Calculated properties

At the PET-OMat-S (machine-learned potential) level, Sr2GeSe3 in P-3m1 shows a lowest q = 0 optical phonon frequency ν_opt (minus sign if imaginary) of -33.65 cm⁻¹.